Calculated properties

Calculations on the gas-phase reaction Ru(CO)3(tBu-dad) → Ru(CO)2(tBu-dad) + CO (tBu-dad: 1,4-di-tert-butyl-1,4-diazabutadiene) with PBE0-D3(BJ) (remark: this method missed its lab check; the functionals disagree widely; a ground state's spin is unsure) yield a ΔH_diss(298 K) of the bond of 154.5 kJ/mol and an entropy change of the reaction at 298 K and 1 bar of 166 J/(mol K).

With ωB97M-V/SMD//B3LYP-D4, we obtain for the aqueous oxidation of the Si-Si bond of SiH2-Si on an edge of a ten-atom cage cut from silicon and capped with H, as on a (100) face (a cluster model of silicon) by peracetic acid (3 further explicit waters, etchant at 1 mol/L, one-step oxidation) (remark: this method missed its lab check; the change with temperature is unreliable) a Gibbs free energy of activation ΔG‡ at 80 °C for the greatest climb from the reactants or any previously reached minimum of 130.4 kJ/mol and a log₁₀(k_TST/s⁻¹) per bond (80 °C, [etchant] = 1 M) of -6.4.

Calculations on gaseous ZrCpH⁻ (quartet, anion of: (cyclopentadienyl)hydridozirconium) with PBE0-D3(BJ)//ωB97X-D3(BJ) (remark: the doublet is spin-contaminated, so the true gap may differ much; a ground state's spin is unsure) yield an electronic energy of the doublet relative to the quartet of 0.21 eV.

Calculations on a Zn atom (neighbours O at 1.90, 1.91, 1.96 and 2.03 Å; nearest metal Zn at 2.81 Å; 4.6 Å from the defect) at an O vacancy (charge +1; the missing O was bonded to 2 Ga and 1 Zn; nearest metals Ga at 1.8 Å, Ga at 2.0 Å, Zn at 2.6 Å, Zn at 3.0 Å and Zn at 3.4 Å) in a-Ga-Zn-O (cation ratio Ga:Zn = 1:5) with HSE06 on r²SCAN geometries (remark: a learned potential made the glass; this form is never the stable one in HSE06) yield a s contribution to the local spin moment in the PAW sphere of 0.004 electrons, an atomic p spin population (PAW sphere) of 0.006 electrons and a net spin of d character in the atom's projector augmented-wave sphere of 0.003 electrons.

With optB88-vdW//rev-vdW-DF2, we obtain for the reaction Ru(CH3C(CH)C(CH2)CH3)(CO)3* → Ru(CO)3* + CH3C(CH)C(CH2)CH3* on Ru(10-15) (remark: the same calculation in rev-vdW-DF2 missed its lab check) an intrinsic activation energy of the surface step, from the adsorbed reactant of 0.45 eV.

Calculations on SrO-terminated tetragonal SrTiO3(001), hydroxylated with 3.3 two-Sr-bridging OH and 3.3 lattice OH per nm², with HF adsorbed (coverage 0.83 per nm², reacted: split into F (on Sr) and H (on O), 1 F-H bond opened) with r²SCAN+rVV10 (remark: the real surface's reconstruction is left out; the surface is metastable, as it has a lower form) yield a minimum F-Sr distance between adsorbate F and surface Sr of 2.36 Å, a minimum H-O distance between adsorbate H and surface O of 0.98 Å and a length of the shortest O-H···F H-bond, measured from the surface H atom to the acceptor of 1.63 Å.

Calculations on the gas-phase dissociative ionization e⁻ + NbOF → NbF + O⁺ + 2 e⁻ with r²SCAN-D4//ωB97X-D3(BJ) (remark: not checked against measurements) yield a thermochemical reaction threshold ΔE(0 K) of 21.23 eV.

With DFT (r2SCAN), we obtain for N occupying the oxygen site in amorphous 3:1:1 In-Ga-Zn oxide (at an O position whose bonds measured 2.00 and 2.06 Å to Zn and 2.12 and 2.21 Å to In before the defect was created) (remark: a learned potential made the glass; not checked against measurements, and a related check on crystals missed; a single hole may be bound too weakly; one site in one model) an effective electron correlation energy (U) of 0.13 eV.

With PBEsol at r²SCAN's lattice, we obtain for interstitial H in HfSiO4 (I41/amd) (charge +1, C1 symmetry) a H-O bond distance at the defect site of 1.026 Å and a d(H···O) from the defect H to the closest acceptor it faces of 1.754 Å.

Calculations on Li2AgIn (F-43m) with hybrid DFT (HSE06) (remark: not checked against measurements) yield an AFS (sum of spin-up and spin-down) of 31.4 Å⁻², a mean Fermi velocity vF of 12.4 ×10⁵ m/s and a N(EF) of 0.285 states/(eV atom).

With B2GP-PLYP-D3(BJ)//ωB97X-D3(BJ), we obtain for the gas-phase dissociative electron attachment e⁻ + GeH2MeCl → GeH2Me + Cl⁻ (remark: not checked against measurements) a thermochemical reaction threshold ΔE(0 K) of 0.72 eV.

Calculations on anatase TiO2 co-doped with 2 Y substituting for Ti and 2 interstitial H per 8 formula units (lowest-energy config. found, stress σ = 0, s.g. P1, ideal anatase axes a ≤ b) with DFT (PBEsol) (remark: not checked against measurements; the anatase cell is partly reconstructed) yield a cell length a of 3.587 Å, a lattice constant b of 3.803 Å, a cell parameter along the c axis of 10.891 Å, a unit-cell volume per formula unit (V/Z) of 36.62 Å³ and a largest departure of a unit-cell angle from 90° of 9.4 deg.

Calculations on the intermediate in the aqueous oxidation of the Ge-H bond of Ge(OH)3-H by H2O2 (3 further explicit waters, etchant at 1 mol/L, multistep oxidation; at this point: adduct) with ωB97M-V/SMD//B3LYP-D4 yield a Wiberg bond index of the Ge–H bond to the leaving group of 0.85, an intrinsic atomic orbital (IAO) charge on the Ge center of 1.45 e and an IAO charge q(H) of the leaving atom of -0.14 e.

With optB88-vdW//rev-vdW-DF2, we obtain for an adlayer of MeCp on Si-terminated ZrSi2(021) (axes c < a < b) (0.92 nm² surface supercell) (remark: not checked against measurements) an average formation energy per adsorbed species at 1.1 per square nanometre, relative to CH4 and H2 in the gas phase of 5.34 eV, an average formation energy per adsorbed species at 2.2 per square nanometre, relative to CH4 and H2 in the gas phase of 5.50 eV, an average formation energy per adsorbed species at 3.3 per square nanometre, relative to CH4 and H2 in the gas phase of 5.74 eV, an average formation energy per adsorbed species at 4.4 per square nanometre, relative to CH4 and H2 in the gas phase of 5.97 eV and an average formation energy per adsorbed species at 5.5 per square nanometre, relative to CH4 and H2 in the gas phase of 6.38 eV.

With B2GP-PLYP-D3(BJ)//ωB97X-D3(BJ), we obtain for the dissociative attachment of a free electron to ScCl2Br (gas phase, products ScCl2⁻ and Br) (remark: not checked against measurements) a thermochemical reaction threshold ΔE(0 K) of 3.04 eV.

With HSE06-D3(BJ)//r²SCAN+rVV10, we obtain for the reaction Ge-H* + GeCl4 → Ge-GeCl3* + HCl on Ge(100)-(2×1) with two H per dimer, one on each dimer atom (1.28 nm² surface unit cell) (remark: not checked against measurements) an overall reaction energy, separated reactants to separated products of -0.71 eV.

Calculations on an H atom (neighbours Zn at 1.77 Å (which has 3 O), In at 1.88 Å (4 O); nearest O at 2.80 and 2.83 Å) at an O vacancy holding one H (charge 0; as H on metal; the missing O was bonded to 1 In, 1 Ga and 1 Zn; nearest metals In at 1.7 Å, Zn at 2.2 Å, Zn at 3.2 Å, In at 3.4 Å and Ga at 3.4 Å) in low-density amorphous InGaZnO4 (4.75 g/cm³) with DFT (r2SCAN) (remark: not checked against measurements; a learned potential made the glass; this form is never the stable one in HSE06) yield a one-third of the trace of the ¹H hyperfine tensor of 25.8 MHz, a ¹H hyperfine coupling tensor principal component (smallest in magnitude) of 24.1 MHz, an intermediate-magnitude principal value of the ¹H hyperfine tensor of 24.7 MHz and a principal value of A(¹H) with the largest magnitude of 28.4 MHz.

Calculations on a surface O atom (bonded to 3 Hf, and to Si of the adsorbate; 0.2 Å below the adsorbate-free surface's top heavy atom) beside reacted Si2Cl6 (split into Cl4Si2 (on Hf and O) and 2 × Cl (on Hf)) on HfO2(-111) (monoclinic, clean surface) (surface coverage 0.76 nm⁻²) with PBEsol ΔSCF on r²SCAN+rVV10 geometries (remark: its lab check passed, but had no case like this; other products may be lower) yield an O 1s binding energy (referenced to the vacuum level of the adsorbate-free surface, calibrated to one measured line) of 537.39 eV and a ΔEB(O 1s) relative to the substrate line of 1.74 eV.

With DFT (r2SCAN), we obtain for a Ga atom (bonded to 5 O; 4.00 Å from the defect) at interstitial H (charge -1; as a hydroxyl; nearest metals Zn at 2.3 Å, Ga at 2.3 Å, Zn at 2.6 Å, Zn at 2.7 Å and In at 2.7 Å) in amorphous In-Ga-Zn oxide (In:Ga:Zn = 4:2:3) (remark: such values missed their lab check; a learned potential made the glass; metals trap two of the electrons, and in HSE06 such forms are almost never as stable as charge +1) a nuclear quadrupole coupling constant C_Q of ⁷¹Ga of 15.3 MHz and an asymmetry ηQ of the quadrupole coupling tensor of 0.29.

With B2GP-PLYP-D3(BJ)//ωB97X-D3(BJ), we obtain for the gas-phase dissociative electron attachment e⁻ + ZrBr3 → ZrBr2⁻ + Br (remark: not checked against measurements; a ground state's spin is unsure) a thermochemical reaction threshold ΔE(0 K) of 3.11 eV.

With r²SCAN+rVV10//rev-vdW-DF2, we obtain for CH2C(N)N* on Ni/Si-terminated NiSi(111) (remark: the same calculation in rev-vdW-DF2 missed its lab check) an E_f [CH4(g)/NH3(g)/H2(g) reference] of 2.28 eV.

With r²SCAN with HSE06 band edges, we obtain for Rh_Mg in MgO a ZPL for capture of a valence-band hole (initial charge state 0) of 3.86 eV, a reorganization energy for hole capture by the q = 0 defect of 1.50 eV, a mean phonon energy of the q → q + 1 hole-capture transition with q = 0 of 68 meV, a lower bound on the Huang–Rhys factor S for hole capture in charge state 0 of 22.0, a classical barrier for nonradiative hole capture in charge state 0 of 0.92 eV and a photoluminescence linewidth at 300 K for recombination of a valence-band hole with the defect in charge state 0 of 0.81 eV.

With harmonic transition-state theory on rev-vdW-DF2, we obtain for the acac* → CH3CCHC(CH3)O* + O* step on the Al/Ni-terminated (110) facet of NiAl (acac: acetylacetonate) (remark: this method missed its lab check on barriers) a log10(kf/s⁻¹) at 200 °C of 5.8, a log10(kf/s⁻¹) at 300 °C of 6.7, a log10(kf/s⁻¹) at 400 °C of 7.4 and a log10 of the reverse rate constant in s⁻¹ at 300 °C, per site at unit coverages of 7.2.

With ωB97M-V//PBE0-D3(BJ), we obtain for the gas-phase reaction SbH2(SMe) → SbH2 + SMe (remark: not checked against measurements) a ΔH_diss(298 K) of the bond of 229.5 kJ/mol, a reaction free energy at 298 K and 1 bar of 183 kJ/mol, a reaction free energy at 500 K and 1 bar of 152 kJ/mol and a reaction free energy at 700 K and 1 bar of 121 kJ/mol.

With DFT (LDA), we obtain for Gd-doped, O-deficient tetragonal ZrO2 (P42/nmc) with Gd on 6.25% of cation sites and compensating vacancies on 1.56% of O sites (epitaxially strained to the (001) plane of the polar phase at -1% biaxial strain, in its own lowest-energy orientation, single Zr30Gd2O63 SQS) (remark: the same calculation in r2SCAN+rVV10 missed its lab check) a mean static dielectric constant at fixed strain of 36.2, a static permittivity normal to the film at fixed strain, with its fourfold axis in the film's plane of 43.4, a lowest principal static dielectric constant at constant strain of 22.6, an intermediate principal component of the static permittivity tensor (clamped) of 40.7 and a maximum principal value of the clamped static dielectric tensor (constant strain) of 45.4.

With DFT (PBEsol), we obtain for La,Sc-codoped t-HfO2 (P42/nmc) with 3.12% La and 3.12% Sc on the cation sublattice and 1.56% of O sites vacant for charge compensation (cell and ions relaxed to zero stress, single Hf30LaScO63 SQS cell) (remark: the same calculation in r2SCAN+rVV10 missed its lab check; the tetragonal cell is distorted, and is tetragonal only on average) a mean static dielectric constant at fixed strain of 32.4, a lowest principal static dielectric constant at constant strain of 24.9, an intermediate principal component of the static permittivity tensor (clamped) of 33.9 and a maximum principal value of the clamped static dielectric tensor (constant strain) of 38.4.

Calculations on polar orthorhombic (Pca21) HfO2 with Mg on 6.25% of the cation sites and compensating vacancies on 3.12% of the O sites (stress-free, one quasi-random Hf30Mg2O62 cell, single domain, axis 1 the long one and 3 along the polarization as counted from fluorite) with DFT (PBEsol) (remark: not checked against measurements) yield a d33 of -1.1 pm/V, a d31 of -1.3 pm/V, a d32 of -1.9 pm/V, a d15 of -0.3 pm/V, a d24 of 8.6 pm/V and a d33,f (clamped film, along c) of -2.13 pm/V.

Calculations on the 90° Shockley partial in SiC (F-43m) (Burgers vector 1/6⟨112⟩, line along ⟨110⟩, glide plane (111), core structure: glide set, with the single-period reconstruction, dipole array with cores 15 Å apart) with DFT (r2SCAN) (remark: this method missed its lab check) yield an average excess core energy per unit length of the C and Si cores over the most stable r2SCAN structure of 0.083 eV/Å.

With ωB97M(2)//PBE0-D3(BJ), we obtain for the gas-phase reaction Si2Cl6 + NH3 → Si(SiCl3)Cl2(NH2) + HCl an enthalpy of reaction at 298 K of 19.8 kJ/mol.

With r²SCAN+rVV10, we obtain for ZrCp(NMe2)3 adsorbed on bare Ir(111) (intact molecule, surface coverage 0.98 nm^-2) (remark: at best metastable, as a reacted form is lower in r2SCAN+rVV10) a net charge of the adsorbed species by Bader partitioning of 0.34 e and a work function change upon adsorption of -2.26 eV.

With harmonic transition-state theory on optB88-vdW//rev-vdW-DF2, we obtain for cyclo[CH2CH2CH2CH2CH2CH2CH2CH2]* → cyclo[CH2CH2CH2CH2CH2CH2CH2CH]* + H* on Si-terminated IrSi(011) (b < a < c) (remark: the same calculation in rev-vdW-DF2 missed its lab check on barriers) a log10(kf/s⁻¹) at 200 °C of 0.8, a log10(kf/s⁻¹) at 300 °C of 2.8, a log10(kf/s⁻¹) at 400 °C of 4.2, a log10 of the reverse rate constant in s⁻¹ at 300 °C, per site at unit coverages of 0.9 and a base-10 logarithm of the reactive sticking coefficient at 300 °C of -7.1.

Calculations on *PF2 → *PF + *F on NiSi2(111) (Si-terminated) with harmonic transition-state theory on r²SCAN+rVV10//rev-vdW-DF2 (remark: the same calculation in rev-vdW-DF2 missed its lab check on barriers) yield a log10(kf/s⁻¹) at 200 °C of 3.8, a log10(kf/s⁻¹) at 300 °C of 5.3, a log10(kf/s⁻¹) at 400 °C of 6.4 and a log10 of the reverse rate constant in s⁻¹ at 300 °C, per site at unit coverages of -3.5.